Calculated properties

At the LAK level, Nb5Se2S2 (C2/m) shows a density of states within about 0.4 eV of the Fermi energy of 0.457 states/eV per atom.

According to GGA-PBEsol, Fe2Mg9Ca (P6/mmm) has a density of states within about 0.4 eV of the Fermi energy of 0.732 states/eV per atom, a spin polarization around the Fermi energy of -30.21 % and a largest atomic spin magnetic moment of 2.410 μB.

According to GGA-PBE, neutral antisite tin on the cobalt sublattice in quaternary Heusler SnNiCoMn (32 atoms/cell) has a density of states within about 0.4 eV of the Fermi energy of 0.693 states/eV per atom, a spin polarization around the Fermi energy of -34.82 %, a net spin magnetization integrated over the cell of 38.7 μB and a largest atomic spin magnetic moment of 3.386 μB.

At the GGA-PBE level, a neutral sulfur-site vacancy (next to 3 W) in WTaS2Se2 (P3m1) (24 atoms/cell) shows a density of states within about 0.4 eV of the Fermi energy of 0.402 states/eV per atom.

According to r2SCAN meta-GGA, neutral nitrogen in an interstitial position in NiFeB2 (C2/m) (24 atoms/cell) has a density of states within about 0.4 eV of the Fermi energy of 0.404 states/eV per atom, a spin polarization around the Fermi energy of -11.77 %, a net spin magnetization integrated over the cell of 6.676 μB and a largest atomic spin magnetic moment of 1.435 μB.

At the GGA-PBEsol level, Li substituting for Ag in Ag (Fm-3m) (1 in 27) (remark: doubtful) shows a density of states within about 0.4 eV of the Fermi energy of 0.274 states/eV per atom.

At the GFN1-xTB (tight binding) level, diamond-cubic germanium (Fd-3m) shows a density of states within about 0.4 eV of the Fermi energy of 0.060 states/eV per atom and a highest phonon frequency at q = 0 for the cell used in the calculation of 227.9 cm⁻¹.

At the GGA-PBE level, a neutral gallium-site vacancy (site 1 of 6) in Ga6N3P2As (P1) (24 atoms/cell) shows a density of states within about 0.4 eV of the Fermi energy of 0.206 states/eV per atom.

At the optB88-vdW level, a neutral C interstitial in Hf2ZrC3 (P-3m1) (24-atom cell) shows a density of states within about 0.4 eV of the Fermi energy of 0.166 states/eV per atom.

At the optB88-vdW level, a zirconium substitutional on scandium in Cd3Sc (P63/mmc) (1 of 6 replaced) shows a density of states within about 0.4 eV of the Fermi energy of 0.605 states/eV per atom.

At the DFT-LDA level, a neutral copper-site vacancy (16-fold site) in AuBe5-type Cu5Zr (24 atoms/cell) shows a density of states within about 0.4 eV of the Fermi energy of 0.493 states/eV per atom.

At the r2SCAN meta-GGA level, NiCo5Fe4Ru2 (I4/mmm) shows a density of states within about 0.4 eV of the Fermi energy of 0.991 states/eV per atom, a spin polarization around the Fermi energy of -40.95 % and a largest atomic spin magnetic moment of 2.879 μB.

According to r2SCAN meta-GGA, a cadmium substitutional on tin (site 4 of 4) in Sn2CuAg5 (Pm) (12.5% Cd-doped) has a density of states within about 0.4 eV of the Fermi energy of 0.270 states/eV per atom.

At the GGA-PBEsol level, Ta3CaSr2O9 (P4/mmm) shows a density of states within about 0.4 eV of the Fermi energy of 0.228 states/eV per atom.

At the DFT-LDA level, a two-dimensional crystal of Ti2Te2P shows a density of states within about 0.4 eV of the Fermi energy of 0.462 states/eV per atom.

At the GFN1-xTB (tight binding) level, a neutral germanium-site vacancy (site 3 of 3) in Si2CGe (P3m1) (36 atoms/cell) shows a density of states within about 0.4 eV of the Fermi energy of 0.120 states/eV per atom.

According to PBE+D4, a silver substitutional on magnesium in MgLi7 (P-6m2) (1 of 6 replaced) has a density of states within about 0.4 eV of the Fermi energy of 0.430 states/eV per atom.

According to GGA-PBE, neutral antisite platinum on the vanadium sublattice in Pt2VSi3 (Pmc21) (24 atoms/cell) has a density of states within about 0.4 eV of the Fermi energy of 0.289 states/eV per atom.

According to GGA-PBE, a neutral iodine-site vacancy in Au2S3I (R-3m) (24 atoms/cell) has a density of states within about 0.4 eV of the Fermi energy of 0.546 states/eV per atom.

According to GGA-PBE, SnMnSb2O8 (C2/m) has a density of states within about 0.4 eV of the Fermi energy of 0.155 states/eV per atom, a spin polarization around the Fermi energy of 39.47 % and a largest atomic spin magnetic moment of 4.055 μB.

At the AM05 level, C15 V2Zr (Fd-3m) (remark: doubtful) shows a density of states within about 0.4 eV of the Fermi energy of 1.748 states/eV per atom.

At the PW91 level, Pd2HgTe3 (P-3m1) shows a density of states within about 0.4 eV of the Fermi energy of 0.329 states/eV per atom.

According to GGA-PBEsol, Mo2Hf (Fd-3m) has a density of states within about 0.4 eV of the Fermi energy of 0.569 states/eV per atom.

According to WC, a carbon substitutional on nitrogen (next to 6 Nb) in TiNb3N4 (P-6m2) (25% C-doped) has a density of states within about 0.4 eV of the Fermi energy of 0.526 states/eV per atom.

At the GGA-PBEsol level, a neutral Hf vacancy in HfCoSi (Imm2) (under -0.75% of biaxial strain in the (110) plane (on the ordered crystal's own axes), 24-atom cell) shows a density of states within about 0.4 eV of the Fermi energy of 0.710 states/eV per atom, a net spin magnetization integrated over the cell of 0.001 μB and a largest atomic spin magnetic moment of 0.001 μB.

At the AM05 level, a boron substitutional on carbon (site 3 of 3) in ZrHf3C3N (R3m) (1 of 12 replaced) shows a density of states within about 0.4 eV of the Fermi energy of 0.165 states/eV per atom.

At the r2SCAN meta-GGA level, neutral hydrogen in an interstitial position in rutile iridium dioxide (24 atoms/cell) (remark: doubtful: the average over energy may be far from the value at the Fermi level itself, and can even change the other way) shows a density of states within about 0.4 eV of the Fermi energy of 0.439 states/eV per atom.

According to GGA-PBEsol, a neutral copper-site vacancy in Al5CuMoW (P4/mmm) (32 atoms/cell) has a density of states within about 0.4 eV of the Fermi energy of 0.195 states/eV per atom.

At the PBE+D3(BJ) level, an iodine substitutional on selenium (next to 2 Sn and 1 Zr) in SnZrSe4 (P2/m) (1 of 16 replaced) shows a density of states within about 0.4 eV of the Fermi energy of 0.210 states/eV per atom.

According to rev-vdW-DF2, a neutral selenium-site vacancy (site 2 of 7) in TaHf3Se7Te (P3m1) (36 atoms/cell) has a density of states within about 0.4 eV of the Fermi energy of 0.277 states/eV per atom.

According to GGA-PBEsol, Fe3W3Ge2 (Pmmm) has a density of states within about 0.4 eV of the Fermi energy of 0.836 states/eV per atom, a spin polarization around the Fermi energy of -31.17 % and a largest atomic spin magnetic moment of 2.187 μB.

According to GGA-PBEsol, A15 PtNb3 (remark: doubtful) has a density of states within about 0.4 eV of the Fermi energy of 1.028 states/eV per atom.